Calculated properties

Calculations on a-Ge24Se62Te14 with DFT (r2SCAN) (remark: a learned potential made the glass) yield a static dielectric constant of 9.616.

With DFT (r2SCAN), we obtain for a-Si0.92Na0.08O1.88 (remark: a learned potential made the glass) a static dielectric constant of 4.302.

With DFT (r2SCAN), we obtain for a-La0.79Si0.21OxNy (N/(N+O) = 0.41) (remark: a learned potential made the glass) a static dielectric constant of 25.391.

Calculations on a-Si0.79Ge0.21O2 with DFT (r2SCAN) (remark: a learned potential made the glass) yield a static dielectric constant of 4.204.